Computed values

compound; symmetry; method; result
NiIrZn; No. 12; r²SCAN; "states at Fermi level with spin-orbit coupling 0.55 per eV per atom; cohesive energy with spin-orbit coupling 4.30 eV/atom"
Tl3PaSb3S8; No. 166; r2SCAN+rVV10; states at Fermi level with spin-orbit coupling 0.24 per eV per atom
HfTi2Ni2Pd2As4; No. 6; r²SCAN; states at Fermi level with spin-orbit coupling 0.15 per eV per atom
Y4BiSb3; Pm-3m; r2SCAN+rVV10; states at Fermi level with spin-orbit coupling 0.10 per eV per atom
Au14GaSb; No. 38; r²SCAN; states at Fermi level with spin-orbit coupling 0.30 per eV per atom
ScHfPt4In2; No. 187; r²SCAN; states at Fermi level with spin-orbit coupling 0.56 per eV per atom
Hf3Ni2Cu; Cmmm; r²SCAN; "states at Fermi level with spin-orbit coupling 0.89 per eV per atom; cohesive energy with spin-orbit coupling 5.48 eV/atom"
Sc3Ni2Ir; No. 123; r²SCAN; "states at Fermi level with spin-orbit coupling 0.54 per eV per atom; cohesive energy with spin-orbit coupling 5.27 eV/atom"
Pd8Pt2Sb; No. 12; r²SCAN; states at Fermi level with spin-orbit coupling 0.94 per eV per atom
La2GdMg3Rh2Pt; No. 38; r²SCAN; states at Fermi level with spin-orbit coupling 0.55 per eV per atom
WNi9Ga2; No. 123; r²SCAN; states at Fermi level with spin-orbit coupling 0.27 per eV per atom
Pd7SnSb2As2; No. 139; r²SCAN; states at Fermi level with spin-orbit coupling 0.29 per eV per atom
V7Os; No. 139; r²SCAN; "states at Fermi level with spin-orbit coupling 1.03 per eV per atom; cohesive energy with spin-orbit coupling 5.26 eV/atom"
Pd8ZnSb2; No. 12; r²SCAN; states at Fermi level with spin-orbit coupling 0.42 per eV per atom
Sc4MgHf; No. 123; r²SCAN; "states at Fermi level with spin-orbit coupling 0.66 per eV per atom; cohesive energy with spin-orbit coupling 3.93 eV/atom"
Hf3Co2; No. 12; r²SCAN; "states at Fermi level with spin-orbit coupling 0.70 per eV per atom; cohesive energy with spin-orbit coupling 5.71 eV/atom"
ScHf5Ir6; No. 71; r²SCAN; "states at Fermi level with spin-orbit coupling 0.65 per eV per atom; cohesive energy with spin-orbit coupling 7.03 eV/atom"
Ag3Ni3PtO8; No. 12; r2SCAN+U; states at Fermi level with spin-orbit coupling 0.25 per eV per atom
Y2NiIr4Ga3; No. 115; r²SCAN; states at Fermi level with spin-orbit coupling 0.53 per eV per atom
Ta6Rh5Pt; Immm; r²SCAN; "states at Fermi level with spin-orbit coupling 0.66 per eV per atom; cohesive energy with spin-orbit coupling 6.92 eV/atom"
HfZrSn; No. 129; r²SCAN; states at Fermi level with spin-orbit coupling 0.67 per eV per atom
Zr10Sn3Sb3; No. 189; r²SCAN; states at Fermi level with spin-orbit coupling 0.62 per eV per atom
MnPt2Cu; No. 123; r²SCAN; "states at Fermi level with spin-orbit coupling 0.38 per eV per atom; cohesive energy with spin-orbit coupling 4.82 eV/atom"
Hf3Ti2Rh3; No. 71; r²SCAN; "states at Fermi level with spin-orbit coupling 0.54 per eV per atom; cohesive energy with spin-orbit coupling 6.10 eV/atom"